First-principles data

clean amorphous InGaZnO4 surface, surface In atom (bonded to 4 O, and to N of the adsorbate; 1.1 Å below the adsorbate-free surface's top heavy atom) beside intact adsorbed Zr(NMe2)4, θ = 0.86 nm⁻² by HSE06 ΔSCF on r2SCAN+rVV10 geometries (remark: its lab check passed, but had no case like this; one small patch, and a learned potential made the glass; partly dissociated, with a bond stretched by over 18%) → ΔBE(In 3d5/2) vs. the substrate peak -0.22 eV